DFT results

Crystal	Space group	Case	Theory	Remark	Result
CuCl(110)	-	top Cu atom (originally bonded to 3 Cl) carrying 2 NMe3, 1.60 nm^2 surface supercell	r2SCAN+rVV10	the whole slab distorted, so it may not be the real surface	Bader charge of the Cu atom 0.64 e; total Bader charge of the ligands 0.21 e; outward displacement of the Cu atom 2.48 Å; length of the Cu atom's shortest bond to the surface 2.48 Å; number of the Cu atom's remaining bonds to the surface 2
adsorbate-free Cu2O(111)	-	top Cu atom (originally bonded to 1 O) carrying 1 Cl and 2 PMe3 (the surface has 1 H on its O atoms), 1.24 nm^2 surface supercell	r2SCAN+rVV10	a state may be metastable; its electronic state is in doubt	Bader charge of the Cu atom 0.43 e; total Bader charge of the ligands -0.26 e; outward displacement of the Cu atom 2.31 Å; length of the Cu atom's shortest bond to the surface 2.02 Å; number of the Cu atom's remaining bonds to the surface 1
InAl3As4	P-43m	Cu_In, ordered phase of the alloy	r2SCAN	this charge state isn't settled	Bader charge of the Cu atom (defect charge +1) 0.32 e; Bader charge of the Cu atom (defect charge 0) 0.32 e
MgZn3Se4	P-43m	Cu_Mg, ordered phase of the alloy	r2SCAN	-	Bader charge of the Cu atom (defect charge +1) 0.60 e; Bader charge of the Cu atom (defect charge 0) 0.58 e; Bader charge of the Cu atom (defect charge -1) 0.40 e